crystal, case, method, remark, "ETS − EIS, with the reactants adsorbed separately as the initial state [eV]"
cyclo[C(CHCH3)CHCHCHCH]* + O* → cyclo[C(CHCH2)CHCHCHCH]* + OH* on Rh(211), -, rev-vdW-DF2, this method missed its lab check, 1.14
surface reaction CH3(ads) + O(ads) → CH2(ads) + OH(ads) on Ir(211), -, optB88-vdW//rev-vdW-DF2, the same calculation in rev-vdW-DF2 missed its lab check, 1.53
reaction step from Al(CH3)3F* and RuOF3* to Al(CH3)2F* and RuO(CH3)F3* on the Ru(0001) facet, -, optB88-vdW//rev-vdW-DF2, "the same calculation in rev-vdW-DF2 missed its lab check; a bond is so stretched that an adsorbate may be little more than its pieces; a pose with a barely broken bond is lower; the barrier may be far too high, as the path may not begin at the reactant's lowest pose; the path may not begin at the reactant's pose; only an estimate, as no saddle converged; a reactant or product has no intact minimum", 1.95
reaction Mo(PhEt)2* + O* → Mo(PhEt)* + cyclo[C(CH2CH3)(O)CHCHCHCHCH]* on Mo(321), PhEt: ethylbenzene, optB88-vdW//rev-vdW-DF2, "the same calculation in rev-vdW-DF2 missed its lab check; close to its periodic image, so may depend on the cell's size; the saddle is only one stage's, and another may be higher; DFT didn't follow the whole path", 2.17